(111) cubic GeSi₇ surface (P-43m, no. 215)
functional: DFT (r2SCAN)
remark: may be polar
surface energy σ: 1.62 J/m²

(001) tetragonal K₂O₇SrTa₂ surface (I4/mmm, no. 139)
functional: DFT (r2SCAN)
surface energy σ: 0.24 J/m²